MACE-MPA-0 (machine-learned potential) gives Ni2CuIn2 (space group P3m1) a G_VRH of 37.26 GPa, a Young's modulus (Voigt–Reuss–Hill average) of 99.29 GPa, an elastic tensor component C11 of 152.8 GPa, an elastic tensor component C12 of 94.80 GPa, an elastic tensor component C13 of 48.61 GPa and an elastic tensor component C33 of 198.9 GPa.
PET-OMat-S (machine-learned potential) gives Mn5AlSi4 (space group P4/mmm) (remark: doubtful: it relaxed to a cell whose proportions differ from the given one's by over 8%) a G_VRH of 54.55 GPa, a Young's modulus (Voigt–Reuss–Hill average) of 147.8 GPa, an elastic tensor component C11 of 223.8 GPa, an elastic tensor component C12 of 158.3 GPa, an elastic tensor component C13 of 151.8 GPa and an elastic tensor component C33 of 177.7 GPa.
SevenNet-0 (machine-learned potential) predicts that CaCoNiSi2 (space group I-4) has a G_VRH of 42.58 GPa, a Young's modulus (Voigt–Reuss–Hill average) of 113.0 GPa, a highest Γ-point phonon frequency of the simulation cell of 355.9 cm-1, a total-energy difference E − E(ordered I-4m2) of -3.540 meV/atom, a Poisson's ratio (Voigt–Reuss–Hill average) of 0.327 and a polycrystalline P-wave velocity of 5.948 km/s.
PET-OMAD-S (machine-learned potential) gives Sr4MgZn3 (space group I4/mmm) a G_VRH of 18.51 GPa, a Young's modulus (Voigt–Reuss–Hill average) of 44.86 GPa, a highest Γ-point phonon frequency of the simulation cell of 186.4 cm-1, a total-energy difference E − E(ordered P4/mmm) of -3.454 meV/atom, a Poisson's ratio (Voigt–Reuss–Hill average) of 0.212 and a polycrystalline P-wave velocity of 3.550 km/s.
r2SCAN gives CaTa2O6 (space group P4/mmm) (on the lattice of SrTa2O6) a G_VRH of 99.25 GPa, a Young's modulus (Voigt–Reuss–Hill average) of 255.5 GPa, an elastic tensor component C11 of 427.1 GPa, an elastic tensor component C12 of 56.67 GPa and an elastic tensor component C13 of 104.4 GPa.
SevenNet-0 (machine-learned potential) gives AgCa2GaTe4 (space group I-42m) a G_VRH of 5.99 GPa, a Young's modulus (Voigt–Reuss–Hill average) of 16.85 GPa, an elastic tensor component C11 of 33.72 GPa, an elastic tensor component C12 of 27.64 GPa, an elastic tensor component C13 of 26.70 GPa and an elastic tensor component C33 of 37.85 GPa.
Stillinger-Weber (force field) predicts that Cd2HgS2Te (space group I-4m2) has a G_VRH of 25.38 GPa, a Young's modulus (Voigt–Reuss–Hill average) of 65.94 GPa, an elastic tensor component C11 of 85.56 GPa, an elastic tensor component C12 of 32.90 GPa, an elastic tensor component C13 of 42.99 GPa and an elastic tensor component C33 of 83.82 GPa.
MACE-MPA-0 (machine-learned potential) predicts that Sr4MgSe5 (space group I4/mmm) has a G_VRH of 29.07 GPa, a Young's modulus (Voigt–Reuss–Hill average) of 71.86 GPa, an elastic tensor component C11 of 82.15 GPa, an elastic tensor component C12 of 32.66 GPa, an elastic tensor component C13 of 20.21 GPa and an elastic tensor component C33 of 98.06 GPa.
SevenNet-l3i5+D3(BJ) (machine-learned potential) gives Mg3Bi2S2Cl8 (space group C2/m) a G_VRH of 10.57 GPa, a Young's modulus (Voigt–Reuss–Hill average) of 28.46 GPa, a Poisson's ratio (Voigt–Reuss–Hill average) of 0.346, a polycrystalline P-wave velocity of 3.450 km/s, a polycrystalline transverse sound velocity of 1.672 km/s and a θD from the mean sound velocity of 192.5 K.
PET-OMat-S (machine-learned potential) gives Ba2CoAgN (space group P4/mmm) a G_VRH of 25.86 GPa, a Young's modulus (Voigt–Reuss–Hill average) of 67.31 GPa, an elastic tensor component C11 of 96.10 GPa, an elastic tensor component C12 of 22.31 GPa, an elastic tensor component C13 of 22.64 GPa and an elastic tensor component C33 of 210.4 GPa.
PET-OMat-S (machine-learned potential) predicts that Pt5Li (space group P4/mmm) (on the lattice of Pt5Cu) has a G_VRH of 46.02 GPa, a Young's modulus (Voigt–Reuss–Hill average) of 122.1 GPa, an elastic tensor component C11 of 275.0 GPa, an elastic tensor component C12 of 77.20 GPa, an elastic tensor component C13 of 103.3 GPa and an elastic tensor component C33 of 99.48 GPa.
BLYP gives vacancy-ordered double perovskite Cs2SnCl6 (space group Fm-3m) a G_VRH of 3.47 GPa, a Young's modulus (Voigt–Reuss–Hill average) of 8.98 GPa, an elastic tensor component C11 of 10.96 GPa, an elastic tensor component C12 of 5.31 GPa and an elastic tensor component C44 of 3.99 GPa.
AM05 predicts that LiBa2AgP2 (space group P-6m2) has a G_VRH of 33.35 GPa, a Young's modulus (Voigt–Reuss–Hill average) of 81.50 GPa, an elastic tensor component C11 of 104.5 GPa, an elastic tensor component C12 of 27.13 GPa and an elastic tensor component C13 of 27.34 GPa.
Stillinger-Weber (force field) predicts that CdHg4SeTe4 (space group Imm2) has a G_VRH of 16.12 GPa, a Young's modulus (Voigt–Reuss–Hill average) of 43.09 GPa, a Poisson's ratio (Voigt–Reuss–Hill average) of 0.337, a polycrystalline P-wave velocity of 2.924 km/s, a polycrystalline transverse sound velocity of 1.450 km/s and a θD from the mean sound velocity of 151.7 K.
PET-OMat-S (machine-learned potential) gives Rh7Al (space group Fm-3m) a G_VRH of 122.4 GPa, a Young's modulus (Voigt–Reuss–Hill average) of 311.3 GPa, an elastic tensor component C11 of 340.6 GPa, an elastic tensor component C12 of 171.2 GPa, an elastic tensor component C44 of 156.6 GPa and a Poisson's ratio (Voigt–Reuss–Hill average) of 0.272.
PET-MAD-S 1.6 (machine-learned potential) predicts that HgCu5 (space group P-62m) has a G_VRH of 39.45 GPa, a Young's modulus (Voigt–Reuss–Hill average) of 106.4 GPa, an elastic tensor component C11 of 159.1 GPa, an elastic tensor component C12 of 93.23 GPa, an elastic tensor component C13 of 90.47 GPa and an elastic tensor component C33 of 191.4 GPa.